DFT results

In the lab, Fe2O3 (γ, spinel type, Fd-3m) shows a work function of 3.9 eV. Calculations on a (10-11)-oriented surface of Fe2O3 (iron(III) oxide) (R-3c, No. 167) (7.8 Å film) with DFT (PBEsol) yield a WF of 5.18 eV.